DFT results

Rh<sub>2</sub>Y<sub>5</sub>O<sub>12</sub> (space group C2/m), pressurized to 4 GPa / PBEsol+DMFT / maximum PM-phase persistent d-shell moment 0.867 Bohr magnetons / maximum equal-time d-shell moment 1.543 Bohr magnetons
C<sub>7</sub>H<sub>8</sub>Se (space group P2<sub>1</sub>) / rVV10 / volume per atom 10 Å³/atom
NbCo4Al3 (space group I4/mmm), -1% biaxial strain in the (001) plane / PBEsol / volume per atom 12 Å³/atom
BiScBa<sub>2</sub>O<sub>6</sub> (space group Fm-3m) / HSE06 / formation enthalpy -2.5 eV/atom
K2NiF4-type ZrBa<sub>2</sub>O<sub>4</sub>, [001] axis strained by +3%, remaining dimensions unchanged / PBEsol / calculated E<sub>g</sub> 3.1 eV
Ga4Al3As7 (space group R3), at 2 GPa / PBEsol (remark: doubtful) / CBM effective mass 0.08 m_e
CsBrF<sub>6</sub> (space group R-3m) / HSE06+BSE / binding energy E<sub>bind</sub> of the lowest momentum-direct exciton 2.908 eV / lowest bright exciton energy 2.417 eV / threshold energy for strong absorption (10 per micrometer) 3.043 eV
Ti<sub>2</sub>CaO<sub>4</sub> (space group Cmcm), +1% equibiaxial strain in (001) / GFN1-xTB (tight binding) / DOS within ~0.4 eV of E<sub>F</sub> 1.320 states/eV per atom